* Co$_{4}$Ir$_{2}$V$_{3}$Ta (Pmn2$_{1}$, No. 31): BEEF-vdW (remark: doubtful: it includes the strain energy of another functional's geometry) configurational energy (Amm2 ordering taken as zero) -16.35 meV per atom
* PbGe$_{3}$O$_{8}$ (C2/m, No. 12), fixed SnGe$_{3}$O$_{8}$ cell: mBJ electron band mass 0.28 m_0
* MnNb$_{8}$ (I4/mmm, No. 139): MACE-MPA-0 (machine-learned potential) (remark: without LO-TO splitting) highest Γ-point phonon frequency 233 cm^-1
* PdPtSi$_{2}$ (P4/mmm, No. 123): LDA (remark: doubtful: it includes the strain energy of another functional's geometry) relative energy E$_{rel}$ (reference: Fm$\bar{3}$m structure) 24.50 meV per atom
* AlIn$_{3}$P$_{4}$ (R$\bar{3}$m, No. 166), under an applied pressure of 6 GPa: AM05 (remark: doubtful: the k-mesh, or the interpolation on it, may be too coarse) DOS near E$_{F}$ (about ±0.2 eV) 0.441 states/eV per atom
* Ni$_{5}$Mo (P$\bar{6}$2m, No. 189): WC (remark: doubtful: it includes the strain energy of another functional's geometry) E$_{f}$ -0.1 eV/atom
* TlNa$_{2}$PS$_{4}$ (I$\bar{4}$2m, No. 121): LDA E$_{f}$ -0.8 eV/atom
* PbS$_{2}$ (Fm$\bar{3}$m, No. 225): PBEsol cell volume per atom 24 Å³/atom
* RhPtMnHf (F$\bar{4}$3m, No. 216): PBEsol total magnetic moment per atom 1.1 Bohr magnetons per atom
* C$_{4}$Cl$_{6}$ (C2/m, No. 12), under an applied pressure of 6 GPa: HSE06+BSE lowest direct exciton binding energy 1.058 eV, index of refraction n at a wavelength of 589 nm accounting for electron-hole attraction 2.019
* C$_{6}$Br$_{8}$O$_{4}$ (P$\bar{1}$, No. 2), under an applied pressure of 3 GPa: r2SCAN+D3(BJ) computed band gap E$_{g}$ 2.0 eV
* Pd$_{4}$NiPt$_{5}$ (P4/mmm, No. 123): PBEsol DOS near E$_{F}$ (about ±0.2 eV) 1.703 states/eV per atom, spin polarization near E$_{F}$ -8.28 %, largest on-site spin moment 0.684 μB
* Ta$_{2}$Li$_{2}$Se$_{3}$S (P3m1, No. 156): MS-B86bl electron band mass 0.47 m_0
* MgSiO$_{3}$ post-perovskite (Cmcm, No. 63): SCAN reflectivity at 589 nm 7.653 %, index of refraction at 589 nm 1.765, extinction coefficient at 589 nm 0.000, index of refraction at 193 nm 1.974, extinction coefficient at 193 nm 0.053 [experiment: MgSiO3 (clinoenstatite, P21/c): refractive index 1.654 (at 589 nm)]
* FeMo$_{4}$Hf$_{5}$ (P4/mmm, No. 123): SevenNet-l3i5 (machine-learned potential) (remark: without LO-TO splitting) highest Γ-point phonon frequency 183 cm^-1
* Ga2S2Te (I41md): WC computed band gap E$_{g}$ 2.1 eV
* PtCo$_{6}$Ge$_{4}$ (P3m1, No. 156): PBEsol DOS near E$_{F}$ (about ±0.4 eV) 1.068 states/eV per atom, spin polarization near E$_{F}$ -35.54 %, modulus of rigidity (Hill average) 44.37 GPa, Young's modulus E in the Hill approximation 123.3 GPa, stiffness matrix element C11 283.1 GPa, stiffness matrix element C12 183.4 GPa
* Hf7AlC2N2 (Pmm2), at 4 GPa: PBEsol cell volume per atom 15 Å³/atom
* Sn$_{3}$Mg (P4/mmm, No. 123): PET-OMat-S (machine-learned potential) highest Gamma-point phonon wavenumber of the calculated cell 131.3 cm^-1
* Ag$_{2}$LiCl$_{3}$ (Cmmm, No. 65): PBEsol (remark: doubtful: it relaxed to a cell whose proportions differ from the given one's by over 8%) electron band mass 0.29 m_0
* YLaAsSb (R3m, No. 160): HSE06 DOS near E$_{F}$ (about ±0.2 eV) 0.084 states/eV per atom
* IrCr$_{2}$ (Cmcm, No. 63), (001) biaxial strain, ε = -3%: r²SCAN maximum first-shell bond length around chromium 2.637 angstrom, relative change in the (001) interplanar spacing 3.824 %
* Zr6CBi (R-3), on the lattice of Zr6CSb: MS-B86bl DOS near E$_{F}$ (about ±0.2 eV) 0.647 states/eV per atom
* LaPb (Pm-3m): r²SCAN (remark: doubtful: the cell is unstable against strain in DFT) stiffness matrix element C11 -6.24 GPa, stiffness matrix element C12 77.92 GPa, stiffness matrix element C44 -23.49 GPa